DFT results

r2SCAN gives the (121) surface of TaMoNiB2 (Imm2) (no spin) a surface energy γ of 3.36 J/m2.
r²SCAN+D4 predicts that W2SeS3 (P-6m2) has a κ_lat along the highest-conductivity axis (T = 300 K, r2SCAN+rVV10) of 150.4 W/(m K).
r²SCAN+rVV10 predicts that AgInSiSe4 (I-4) has a V/N of 25.5 Å3/atom.
the Bethe-Salpeter equation (on r²SCAN's bands) predicts that CrKr2F10 (R-3m) has a Bethe-Salpeter binding energy Eb of the first singlet exciton of 2.023 eV, a first bright exciton energy above S1 of 426 meV, a splitting between the lowest singlet and the first non-dark singlet of 426 meV, a total oscillator strength of the first bright excitonic transition of 0.13 per nm³, a f_osc (first bright exciton, optimal polarization) of 0.2 per nm³ and an energy of the lowest singlet exciton relative to the lowest triplet of 603.8 meV.
r2SCAN gives Mg2BN2Br (P-6m2) a rigidity modulus of 31 GPa and a Young's modulus (Y) of 83 GPa.
r2SCAN predicts that Mg2BeB2C (P-6m2) has a total magnetic moment per atom of 0.00 Bohr magnetons per atom.
r2SCAN gives Cs3CuGeTe4 (P212121) a formation energy from the elements of -0.77 eV/atom.
PBEsol predicts that Sn5SiO3 (P21) has a formation energy from the elements of -1.14 eV/atom.
r²SCAN+U gives MgNiO2 (P4/mmm) (temperature: 300) (remark: without scattering by spins) a lattice thermal conductivity along the most conductive direction at 300 K (BTE, r2SCAN+U) of 46.89 W/(m K), an average κL at 300 K without isotope scattering (r2SCAN+U, phonon BTE) of 48.21 W/(m K), an a-axis lattice thermal conductivity κ_lat at 300 K (r2SCAN+U, phonon BTE) of 46.89 W/(m K), a κ_lat,b (300 K, BTE, r²SCAN+U) of 46.89 W/(m K) and a c-axis lattice thermal conductivity at 300 K from the Boltzmann transport equation with r2SCAN+U of 42.98 W/(m K).
r2SCAN predicts that Tc4C (R-3m) (spin-orbit: if heavy) has a r2SCAN logarithmically averaged phonon energy ħω_log, with the spin-orbit coupling correction if any of 22.4 meV, a r2SCAN London penetration depth λL in the clean limit, including any SOC correction of 44 nm, a r2SCAN superconducting coherence length in the clean limit, including any spin-orbit correction of 65 nm, a r2SCAN pairing gap variation over the Fermi surface, with spin-orbit correction if any of 39 % and an electron–phonon coupling constant times mean square phonon energy (r2SCAN, including any spin–orbit correction) of 568 meV².
r2SCAN predicts that Pb2BiSn2PTe4 (Cm) has a total magnetic moment per atom of 0.00 Bohr magnetons per atom.
r²SCAN+rVV10 gives Mg2Be8Se7S3 (P-4m2) a bulk modulus B0 of 78 GPa.
r²SCAN+U with independent particles and r²SCAN+U's gap gives DyCuO3 (Pnma) a difference in optical absorption threshold between polarizations of 0.07 eV, an ion-clamped dielectric constant within the independent-particle approximation (IPA) of 11.18, an α(589 nm) of 49.22 per μm and a theoretical maximum solar cell efficiency for a film 30 nm thick of 23.6 %.
r2SCAN predicts that Y2Sc2Te3Se2S2 (P-1) has a bulk modulus B0 of 47 GPa.
HSE06 gives ZnBeSi2N4 (Pc) a calculated band gap of 5.81 eV.
r²SCAN+rVV10 gives Ba3Sb (Cmcm) (spin-unpolarized) a V/N of 49.4 Å3/atom.
r2SCAN gives W2OsN (P-6m2) a theoretical density of 18.88 g/cm3, an energy relative to competing phases of 185 meV per atom, an atomisation energy per atom of 7.32 eV/atom and a D(EF) of 0.41 per eV per atom.
r2SCAN gives MgRhIn (Fdd2) a total magnetic moment per atom of 0.00 Bohr magnetons per atom.
r2SCAN gives a (332)-oriented surface of Cr9C7N2 (Immm) a surface energy γ of 1.94 J/m2.
Boltzmann equation in PET-MAD, on a structure that the potential relaxed and DFT didn't predicts that AuZn2InSb8 (P21) (temperature: 300) has an isotropic average of the lattice thermal conductivity κl at 300 K from MLP-based BTE calculations of 0.90 W/(m K), a lattice thermal conductivity along the most conductive direction at 300 K from the Boltzmann transport equation with a machine-learned potential of 1.03 W/(m K), a κL along the lowest-κ direction at 300 K (MLIP, BTE) of 0.81 W/(m K), a κph anisotropy ratio (max/min, 300 K, MLFF + BTE) of 1.27, an average isotopically pure lattice thermal conductivity at 300 K (BTE, machine-learning potential) of 0.90 W/(m K) and an average phonon broadening relative to mode frequency at 300 K from the BTE with a machine-learning force field of 2.17 %.
B3LYP predicts that Li2AlBTe4 (I-4) has a total magnetic moment per atom of 0.00 Bohr magnetons per atom.
r2SCAN predicts that LiSbSe2 (Fd-3m) has a V/N of 23.2 Å3/atom.
r²SCAN with the gap of HSE06, with independent particles gives antiferroelectric orthorhombic lead hafnate a k (film, λ = 193 nm) of 1.48 and a thin-film refractive index (n) at λ = 193 nm of 2.98.
r²SCAN+U gives Tl2Mo4O13 (P63) a formation energy from the elements of -1.79 eV/atom.
r2SCAN predicts that TlCu4S3 (P4/mmm) has a rigidity modulus of 18 GPa and a Young's modulus (Y) of 49 GPa.
PBEsol gives MgTi3N4 (Pm-3m) a bulk modulus B0 of 270 GPa.
r2SCAN predicts that Zr3GeO8 (I-42m) has a bulk modulus B0 of 219 GPa.
r2SCAN predicts that AgInS2 (R-3m) has a bulk modulus B0 of 76 GPa. Measurements on AgInS2 (chalcopyrite, I-42d) find a bulk modulus of 54.1 GPa.
r²SCAN+rVV10 predicts that the (100) surface of Cs3AlBi2 (P21/c) has a surface energy γ of 0.18 J/m2.
r2SCAN predicts that the (013) surface of MgSi (P21/m) has a surface energy γ of 0.66 J/m2.
r2SCAN predicts that a (10-12)-oriented surface of LiCaSn (P-6m2) has a surface energy γ of 0.80 J/m2.
r²SCAN+D4 gives 2H-tungsten disulphide (P63/mmc) a theoretical density of 7.53 g/cm3 and an energy relative to competing phases of -921 meV per atom. In experiments on it, the density is 7.5 g/cm³ (C7).